Simulation summary

Crystal; Symmetry; Method; net spin moment [μ_B/atom]
molybdenum sesquioxide; Pbca, no. 61; r2SCAN+U; 0.0
AlAsS₃; C2/m, no. 12; r2SCAN+rVV10; 0.0
Mn3IrB; Pm-3m; r2SCAN; 0.0
NiGaAl; F-43m, no. 216; r2SCAN; 0.0
FePdSb4; P21212; r2SCAN; 0.0
CuInXeBr₄; R-3m, no. 166; r2SCAN+rVV10; 0.0
SrZnTe₂; Cc, no. 9; r2SCAN; 0.0
W₃Ni; Ibam, no. 72; r2SCAN; 0.0
YCu₄In; F-43m, no. 216; r2SCAN; 0.0
SrPtZn4; P-6m2; r2SCAN; 0.0
SrYMgZr₂N₅; P3m1, no. 156; r2SCAN; 0.0
Ba₃SrAl₂Os₂O₁₂; Pn-3m, no. 224; r2SCAN; 0.0
copper disulphide; P-42₁m, no. 113; r2SCAN+rVV10; 0.0
Ga₂HfO₃; I4/mmm, no. 139; r2SCAN; 0.0
SrPtAs₂O₅; C2/c, no. 15; r2SCAN; 0.0
BeSiO₃; R-3, no. 148; r2SCAN; 0.0